Formula, Space group, System, Method, Remark, Result
"4H-SiC:Pb (P63mc, 1.56% of C sites, [Pb] = 7.6×10²⁰ cm⁻³)", -, "periodic array of neutral dopants, site beside 4 Si (hexagonal), at the undoped r2SCAN lattice, a competing form, moved to the site beside 4 Si (quasi-cubic), site symmetry 3m", r2SCAN, not checked against measurements, energy above the ground-state defect configuration with 3m site symmetry 0.08 eV; mean NN distance d_NN of Pb 2.303 Å; shortest Pb nearest-neighbor distance 2.298 Å; d_max(Pb–NN) 2.305 Å; off-centre displacement of lead 0.05 Å
amorphous Al2O3 on amorphous InGa3Zn2O8, -, Zn atom (bonded to 4 O at 1.89 to 2.02 Å; 2.6 Å from the defect's centre; 5.6 Å into the amorphous InGa3Zn2O8 from the interface) at an O vacancy (charge +2; 6.5 Å into the amorphous InGa3Zn2O8 from the interface) in a stack, r2SCAN ΔSCF on HSE06 geometries, atoms' shifts narrowly missed their lab check; one small model of the interface; includes a wider rearrangement of the stack; atoms move off their sites, Zn 2p core-level shift (CLS) referenced to the same atom in the defect-free cell 0.76 eV
interstitial B at the coincidence interface of Pnma NiSi(010) with Ta-terminated WC-type TaN(0001), -, "one solute atom per 1.42 nm², matched at 5:19 surface cells, rotated by 7.4°, TaN strained by 3.5% and -3%", r2SCAN, "not checked against measurements; an idealized interface, with no sites tried inside the TaN; the host has moments that may be an artifact; the conductor would break within itself first", surface segregation energy of an interstitial solute from bulk NiSi onto the TaN fracture surface (< 0 when bound) -2.24 eV
monoclinic zirconia, P21/c, "(F_i–Cl_O) defect complex, charge -1, spin 1/2, on the O site with 3 Zr at a mean 2.09 Å, about C1 symmetry, nucleus: Zr with 7 O at 2.04 to 2.35 Å and 1 Cl at 3.26 Å, 4.01 Å from the atom with the most spin", r2SCAN on HSE06 geometries, "not checked against measurements; the sign means little, as η is near 1", ⁹¹Zr quadrupole coupling constant C_Q 28.1 MHz
amorphous indium zinc oxide with an atomic In:Zn ratio of 5:1, -, "In atom (bonded to 5 O; 3.52 Å from the defect) at an O vacancy (charge +2; the missing O was bonded to 3 In; nearest metals In at 2.3 Å, In at 2.4 Å, In at 2.4 Å, In at 3.2 Å and In at 3.5 Å)", LAK on r2SCAN geometries, "such values missed their lab check, which had only other elements; a learned potential made the glass; the sign means little, as η is near 1", QCC C_Q for In-115 -281 MHz
amorphous gallium zinc oxide with an atomic Ga:Zn ratio of 5:1, -, "Zn atom (neighbours O at 1.99, 1.99, 2.01 and 2.48 Å; H at 1.71 Å; nearest metal Ga at 2.82 Å; 1.71 Å from the defect) at interstitial H (charge -1; as H on metal; nearest metals Zn at 1.7 Å, Ga at 1.7 Å, Zn at 2.5 Å, Ga at 2.9 Å and Ga at 3.1 Å)", HSE06 ΔSCF on r2SCAN geometries, "not checked against measurements; a learned potential made the glass; usually not the lowest form at this charge; without the cell's charged background, about 0.2 eV higher per unit of positive charge", Zn 2p BE shift vs. mean Zn BE of the defect-free film -0.24 eV
gaseous SbH2(NiPr2), -, name: (diisopropylamido)dihydridoantimony, G0W0@ωB97X-D3(BJ)//ωB97X-D3(BJ), not checked against measurements, "ionisation energy of occupied level 20, counted from the highest, degenerate levels grouped 24.9 eV; ionisation energy of occupied level 21, counted from the highest, degenerate levels grouped 27.4 eV"
GeH4/(2×1)-O/W(110) with half a monolayer of threefold-site O, -, "coverage 0.88 per nm², intact", RPBE, "not checked against measurements; at best metastable, as a reacted form is lower in r2SCAN+rVV10", "adsorption energy, negative when adsorption is favourable -0.02 eV"
amorphous In-Ga oxide (In:Ga = 1:5), -, "Ga atom (bonded to 5 O; 3.50 Å from the defect) at interstitial H (charge -1; as H on metal; nearest metals Ga at 1.5 Å, Ga at 3.0 Å, Ga at 3.0 Å, Ga at 3.2 Å and Ga at 3.3 Å)", r2SCAN, such values missed their lab check; a learned potential made the glass; usually not the lowest form at this charge, C_Q (e²qQ/h) of ⁷¹Ga -9.0 MHz; asymmetry parameter η of the electric field gradient tensor 0.58
the gas-phase protolysis GeH(OH)3 + H2O → Ge(OH)4 + H2, -, -, transition-state theory with Eckart tunneling on CCSD(T)//ωB97X-D3(BJ), "the same calculation in ωB97M-V missed its lab check on rates; its basis overbinds saddles with such heavy atoms, so the barrier is probably too low", log10(k_∞/cm³ molecule⁻¹ s⁻¹) at 100 °C -36.2; log10(k_∞/cm³ molecule⁻¹ s⁻¹) at 200 °C -31.7; log10(k_∞/cm³ molecule⁻¹ s⁻¹) at 300 °C -28.7; log10(k_∞/cm³ molecule⁻¹ s⁻¹) at 400 °C -26.5
"In-Ga-Zn oxide (amorphous, 2:1:3 metal atomic ratio)", -, "O atom (of a hydroxyl; neighbours In at 2.20 Å (which has 5 O), Zn at 2.26 Å (5 O), In at 2.40 Å (6 O); H at 1.005 Å; 1.0 Å from the defect) at interstitial H (charge +1; as a hydroxyl; nearest metals In at 2.5 Å, In at 2.6 Å, Ga at 2.6 Å, Zn at 2.7 Å and In at 2.7 Å), 1 eV broadening, energy scale calibrated to ZnO's measured peak", r2SCAN with half a core hole, such values missed their lab check; a learned potential made the glass, O K-edge onset energy (σ = 0.25 Mb) 532.76 eV; O K-edge absorption centroid position in the 528–548 eV window 539.59 eV; oxygen K-edge absorption peak energy (1st of 2 peaks) 534.3 eV; energy of the 2nd of 2 peaks in the O K-edge XANES 540.5 eV
amorphous-phase InGaZnO4, -, "H atom (neighbours Zn at 1.53 Å (which has 2 O); nearest O at 2.53 and 2.85 Å) at an O vacancy holding one H (charge 0; as H on metal; the missing O was bonded to 1 Ga and 2 Zn; nearest metals Zn at 1.8 Å, Ga at 1.9 Å, Zn at 2.0 Å, Zn at 2.7 Å and Zn at 3.3 Å)", r2SCAN, a learned potential made the glass; it may ionize in a larger cell; this form is never the stable one in HSE06, local s spin magnetization inside the PAW sphere 0.039 electrons